First-principles data

Mg₂PtGaO₆ (space group R3), neutral V(O) (site 1 of 2), supercell of 40 atoms by HSEsol+SOC (remark: doubtful: the run may have ended in a false, metastable or unconverged electronic or spin state) => density of electronic states g(E) within roughly 0.4 eV on either side of the Fermi level 0.236 states/eV per atom
NiAs-type AlP (space group P6₃/mmc), Fe(Al), 1 of 18 replaced by PBEsol+SOC => density of electronic states g(E) within roughly 0.4 eV on either side of the Fermi level 0.261 states/eV per atom, total magnetic moment per cell 1.347 Bohr magnetons, largest atomic spin magnetic moment 1.378 Bohr magnetons, maximum magnitude of the site-projected orbital moment 0.123 Bohr magnetons
Zr6B2CS3 (space group P-1) by r2SCAN+SOC => density of electronic states g(E) within roughly 0.4 eV on either side of the Fermi level 0.312 states/eV per atom
VNbO₄ (space group Pmma), Co(V), 1 of 4 replaced by GGA-PBEsol (remark: doubtful: the moment doesn't fit the electron count, so bands are partly filled on this k-mesh) => density of electronic states g(E) within roughly 0.4 eV on either side of the Fermi level 0.404 states/eV per atom, spin polarization near EF 13.07 %, total magnetic moment per cell 5.794 Bohr magnetons, largest atomic spin magnetic moment 2.099 Bohr magnetons
Hf₆NiTe₂ (space group P31m) by r2SCAN+rVV10 => density of electronic states g(E) within roughly 0.4 eV on either side of the Fermi level 0.564 states/eV per atom
Ag₄Sn (space group I4/m) by GGA-PBEsol => density of electronic states g(E) within roughly 0.4 eV on either side of the Fermi level 0.296 states/eV per atom
Pd₅HgAs (space group P4/mmm) by HSE => density of electronic states g(E) within roughly 0.4 eV on either side of the Fermi level 0.284 states/eV per atom
Pd₁₂In₃Sn (space group P4/mmm) by GGA-PBEsol => density of electronic states g(E) within roughly 0.4 eV on either side of the Fermi level 0.718 states/eV per atom